First-principles data

When tricarbonyl(2,3-dimethylbutadiene)ruthenium adsorbed on hydroxylated monoclinic ZrO2(-111), with 4.5 bridging OH per nm² (coverage 0.75 × 10¹⁴ cm⁻², molecular state) is calculated with ωB97M-V//r2SCAN+rVV10 (remark: not checked against measurements), the adsorption energy (negative if bound) is -1.02 eV.
We ran HSE06-D3//r2SCAN+rVV10 on SiH3 adsorbed on β-Si3N4(0001) with 6.0 NH2 and 6.0 NH per nm² (coverage 0.67 per nm², intact) (remark: not checked against measurements) and found that its adsorption energy (negative if bound) is -0.32 eV.
We ran ωB97M-V//r2SCAN+rVV10 on hexafluoroacetylacetone (enol) adsorbed on α-cristobalite SiO2(101) with 2.4 OSiMe3 and 2.4 OH per nm² (coverage 0.61 × 10¹⁴ cm⁻², molecular state) (remark: not checked against measurements; distant slab atoms move, so it may depend on the cell's size; one of several forms of this termination; at best metastable, as a reacted form is lower in r2SCAN+rVV10) and found that its adsorption energy (negative if bound) is -0.75 eV.
We ran RPBE-D3//r2SCAN+rVV10 on H₂Se on clean α-Al₂O₃(0001) (coverage 0.73 × 10¹⁴ cm⁻², molecular state) (remark: not checked against measurements; at best metastable, as a reacted form is lower in r2SCAN+rVV10) and found that its adsorption energy (negative if bound) is -0.92 eV.
We ran r2SCAN+rVV10//rev-vdW-DF2 on Cu(acac)2 adsorbed on Al-terminated θ-CuAl2(001) precovered with 1.6 CH3CH(CH2)CH3 per nm² (1.83 nm² cell, acac: acetylacetonate) (remark: the same calculation in rev-vdW-DF2 missed its lab check on clean surfaces; a bond is so stretched that an adsorbate may be little more than its pieces; the layer rearranges into a lower form than its reference; a pose with a barely broken bond is lower; an adsorbed state may be short-lived; it may split as it lands) and found that its adsorption energy (negative if bound) is -4.63 eV.
We ran r2SCAN+rVV10//rev-vdW-DF2 on WOF adsorbed on Si-terminated tetragonal WSi2(112) (remark: the same calculation in rev-vdW-DF2 missed its lab check) and found that its adsorption energy (negative if bound) is -6.12 eV and its formation energy (against W(s), HF(g), H2O(g) and H2(g)) is -2.01 eV.
We ran r2SCAN+rVV10//rev-vdW-DF2 on adsorbed Rh(CH₂CHCH₂)₃ on the Si-terminated (011) surface of MnP-type RhSi (axis convention b < a < c) (remark: the same calculation in rev-vdW-DF2 missed its lab check) and found that its adsorption energy (negative if bound) is -1.51 eV and its formation energy (against Rh(s), CH4(g) and H2(g)) is 9.97 eV.
When atomic O on the (2×1)-reconstructed germanium (100) surface whose dimers each carry one SH and one H, with SH always on the same side of the row (areal density of adsorbates: 0.78 nm⁻²) is calculated with HSE06-D3//r2SCAN+rVV10 (remark: not checked against measurements; a bond of the surface opens), the adsorption energy (negative if bound) is -5.20 eV and the adsorption energy (against half a free O2 molecule) is -2.49 eV.
When TaI₅ on unpassivated, bare Cu(111) (coverage 1.14 × 10¹⁴ cm⁻², molecular state) is calculated with rev-vdW-DF2 (remark: the same calculation in r2SCAN+rVV10 missed its lab check), the adsorption energy (negative if bound) is -3.23 eV.
When CH2CHCHO adsorbed on Rh(111) is calculated with r2SCAN+rVV10//rev-vdW-DF2 (remark: the same calculation in rev-vdW-DF2 missed its lab check; the slab's lower magnetic state isn't used), the adsorption energy (negative if bound) is -2.55 eV and the formation energy (against CH4(g), H2O(g) and H2(g)) is 2.60 eV.
When atomic Cl adsorbed on Ir(111), with a quarter layer of O in fcc hollows (2×2) (areal density of adsorbates: 0.98 nm⁻²) is calculated with vdW-DF2 (remark: not checked against measurements), the adsorption energy (negative if bound) is -2.56 eV and the adsorption energy (against half a free Cl2 molecule) is -1.43 eV.
When H adatom on a bare InAs(110) slab (areal density of adsorbates: 0.64 nm⁻²) is calculated with ωB97M-V//r2SCAN+rVV10 (remark: the same calculation in r2SCAN+rVV10 missed its lab check), the adsorption energy (negative if bound) is -1.73 eV and the adsorption energy (against half a free H2 molecule) is 0.63 eV.
When CH₂CNH on Ni/Si-terminated NiSi(111) is calculated with r2SCAN+rVV10//rev-vdW-DF2 (remark: the same calculation in rev-vdW-DF2 missed its lab check), the adsorption energy (negative if bound) is -2.99 eV and the formation energy (against CH4(g), NH3(g) and H2(g)) is 1.79 eV.
When CH3Cl adsorbed on Co/Si-terminated CoSi2(110) is calculated with rev-vdW-DF2 (remark: this method missed its lab check), the adsorption energy (negative if bound) is -0.55 eV and the formation energy (against CH4(g), HCl(g) and H2(g)) is 0.30 eV.
We ran r2SCAN+rVV10 on clean monoclinic HfO₂(-111) substrate after Cl₂ adsorption (coverage 0.76 × 10¹⁴ cm⁻², molecular state) (remark: not checked against measurements; at best metastable, as a reacted form is lower in r2SCAN+rVV10) and found that its adsorption energy (negative if bound) is -0.76 eV.
We ran ωB97M-V//r2SCAN+rVV10 on CH₂ on an isolated monolayer of MoS₂ (coverage 0.72 × 10¹⁴ cm⁻², molecular state) (remark: not checked against measurements) and found that its adsorption energy (negative if bound) is -1.75 eV.
We ran r2SCAN+rVV10//rev-vdW-DF2 on CH₃OH adsorbed on ethylbenzene-precovered Ru(0001) (1.3 PhEt/nm²) (1.59 nm² cell, PhEt: ethylbenzene) (remark: the same calculation in rev-vdW-DF2 missed its lab check on clean surfaces) and found that its adsorption energy (negative if bound) is -0.77 eV.
When CH₃/Al₃Ti(110) (Al-terminated) is calculated with optB88-vdW//rev-vdW-DF2 (remark: the same calculation in rev-vdW-DF2 missed its lab check), the adsorption energy (negative if bound) is -1.95 eV and the formation energy (against CH4(g) and H2(g)) is 0.46 eV.
We ran HSE06-D3//r2SCAN+rVV10 on adsorption of TiCl₄ on fluorinated anatase TiO₂(101) bearing 5.2 terminal and 5.2 bridging F per nm² (coverage 0.86 × 10¹⁴ cm⁻², molecular state) (remark: not checked against measurements) and found that its adsorption energy (negative if bound) is -0.55 eV.
We ran ωB97M-V//r2SCAN+rVV10 on Ga(NMe2)3 adsorbed on hydroxylated bixbyite In2O3(111), with 3.4 bridging OH per nm² (coverage 0.56 per nm², intact) (remark: not checked against measurements; counts from the monomer, though the vapour can be largely dimers; a bond of the surface opens) and found that its adsorption energy (negative if bound) is -3.06 eV.
When MoO₂Cl adsorbed on the silicon-terminated (112) face of tetragonal MoSi₂ already covered with 12.1 oxygen atoms per square nanometer (A = 1.24 nm²) is calculated with r2SCAN+rVV10//rev-vdW-DF2 (remark: the same calculation in rev-vdW-DF2 missed its lab check on clean surfaces; the surface itself rearranges; the layer rearranges into a higher form than its reference, and a lower one may exist; the layer has a lower arrangement that the search missed; may include a further rebuilding of the surface), the adsorption energy (negative if bound) is -2.76 eV and the change in adsorption energy from the clean surface (positive if weaker) is 2.42 eV.
When aniline adsorbed on Si(110), with one H on each top Si atom (coverage 0.80 per nm², intact) is calculated with RPBE-D3//r2SCAN+rVV10 (remark: not checked against measurements), the adsorption energy (negative if bound) is -0.46 eV.
When Hf(OtBu)4 adsorbed on bare W(110) (coverage 0.67 × 10¹⁴ cm⁻², molecular state) is calculated with vdW-DF2 (remark: the same calculation in r2SCAN+rVV10 missed its lab check), the adsorption energy (negative if bound) is -1.27 eV.
We ran r2SCAN+rVV10//rev-vdW-DF2 on Al(C₂H₅)Cl₂/RuAl(100) (Al-terminated) (remark: the same calculation in rev-vdW-DF2 missed its lab check) and found that its adsorption energy (negative if bound) is -2.38 eV and its formation energy (against Al(s), CH4(g), HCl(g) and H2(g)) is -3.05 eV.
When SiH₃OH adsorbed on the Mo(321) surface is calculated with RPBE//rev-vdW-DF2 (remark: the same calculation in rev-vdW-DF2 missed its lab check; some starts fell apart, so it may be short-lived), the adsorption energy (negative if bound) is -1.67 eV and the formation energy (against H2O(g), SiH4(g) and H2(g)) is -2.17 eV.
When iPrOH adsorbed on a free monolayer of WSe2 (coverage 0.66 × 10¹⁴ cm⁻², molecular state) is calculated with ωB97M-V//r2SCAN+rVV10 (remark: not checked against measurements), the adsorption energy (negative if bound) is -0.39 eV.
We ran ωB97M-V//r2SCAN+rVV10 on pyridine adsorbed on GaN(0001), with OH on three in four of the top Ga atoms and H2O on the rest (coverage 0.95 × 10¹⁴ cm⁻², molecular state) (remark: not checked against measurements; the slab has an unscreened polarization field; the surface is metastable, as it has a lower form) and found that its adsorption energy (negative if bound) is -0.67 eV.
When AlCl₃ adsorbate on a fluorinated wurtzite-type ZnO(10-10) slab, 11.9 F atoms/nm² (coverage 0.75 × 10¹⁴ cm⁻², molecular state) is calculated with r2SCAN+rVV10 (remark: not checked against measurements; counts from the monomer, though the vapour can be largely dimers; the surface is metastable, as it has a lower form; at best metastable, as a reacted form is lower in r2SCAN+rVV10; a bond of the surface opens), the adsorption energy (negative if bound) is -2.40 eV.
We ran rev-vdW-DF2 on C₂H₄ on the Si/Ti-terminated C54 TiSi₂(131) surface (a < b < c setting) (remark: this method missed its lab check) and found that its adsorption energy (negative if bound) is -1.35 eV and its formation energy (against CH4(g) and H2(g)) is 1.00 eV.
We ran RPBE-D3//r2SCAN+rVV10 on MgCp2 adsorbed on hydroxylated bixbyite Y2O3(111), with 3.1 bridging OH per nm² (coverage 0.52 × 10¹⁴ cm⁻², molecular state) (remark: not checked against measurements; partly dissociated, with a bond stretched by over 18%) and found that its adsorption energy (negative if bound) is -1.72 eV.
When W(NtBu)2(NMe2)2 adsorbed on TiN(111), with a full layer of O in the places of the next N (coverage 0.68 × 10¹⁴ cm⁻², molecular state) is calculated with r2SCAN+rVV10 (remark: not checked against measurements; an idealized termination; a bond of the surface opens), the adsorption energy (negative if bound) is -1.82 eV.
We ran optB88-vdW//rev-vdW-DF2 on SiF3CH3 adsorbed on Si-terminated PtSi(011) (axes b < a < c) (remark: the same calculation in rev-vdW-DF2 missed its lab check) and found that its adsorption energy (negative if bound) is -0.39 eV and its formation energy (against CH4(g), SiH4(g), HF(g) and H2(g)) is -4.41 eV.